Computed values

1. cubic YSc7N8 [Fm-3m, cubic], V_N^{0} defect (next to 6 Sc), 32-atom cell, from the pure elements: r2SCAN+SOC (remark: doubtful) E_f 3.83 eV
2. Na2HgF4 [C2/m], (010) surface, 8.5 Å film: DFT-PBEsol surface energy σ 0.41 J/m²
3. Zr4Se3Te5 [Pm], sheet, 2 layers: r2SCAN+D3(BJ) (remark: doubtful: the average over energy may be far from the value at the Fermi level itself, and can even change the other way) DOS within ~0.2 eV of EF 0.144 states/eV per atom
4. monoclinic In2Ga2S3Se [Cm, monoclinic], isolated sheet, 1 layer: HSE06+D3 average nearest-neighbor distance ⟨dNN⟩ 2.388 Å, z_max − z_min of the atomic positions 5.005 Å, a-axis lattice constant 3.762 Å, unit-cell parameter b 6.533 Å
5. orthorhombic NbWV2S8 [Pmm2, orthorhombic], Nb_i^{0} defect, 24-atom cell: HSE06+D3(BJ) (remark: doubtful: a missing or small moment may come from starting with too little spin, or none) total magnetic moment per cell 0.027 μB, largest atomic spin magnetic moment 0.028 μB
6. orthorhombic La2AgAu [Pmn2_1, orthorhombic]: DFT-r2SCAN enthalpy of mixing ΔH_mix from the Pnma end members LaAu and LaAg -2.631 meV per atom
7. Sc6MnAs2, (10-10) film, about 12 Å thick (on the ordered crystal's own axes), with Hf for the outermost Sc: DFT-HSE06 magnetization M 0.20 Bohr magnetons per atom
8. Lu2BiO2, (101) surface slab, about 7 Å thick (on the ordered crystal's own axes), with Sc for the outermost Lu: DFT-HSE06 computed band gap Eg 0.00 eV
9. BaNiSi, (001) surface slab, about 8 Å thick (on the ordered crystal's own axes): DFT-PBEsol DOS within ~0.2 eV of EF 0.849 states/eV per atom
10. tetragonal Ti8Zn (110) [I4/mmm, tetragonal], 12.2 Å film: vdW-DF2 (remark: doubtful: it includes the strain energy of another functional's geometry) surface energy σ 1.69 J/m²
11. monoclinic CsAgS3 (110) [C2/c, monoclinic], 10.3 Å film: DFT-r2SCAN (remark: doubtful: a label or description may not fit the structure that was computed) surface energy σ 0.18 J/m²
12. tetragonal CaPt3Si [I4mm, tetragonal]: DFT-PBEsol elastic stiffness coefficient c33 275.3 GPa, elastic stiffness coefficient c44 58.28 GPa, ν_VRH 0.333, longitudinal wave speed cL in a polycrystal 4.384 km s⁻¹, shear sound speed (polycrystalline) 2.193 km s⁻¹, Debye temperature ΘD from the average sound velocity 282.3 K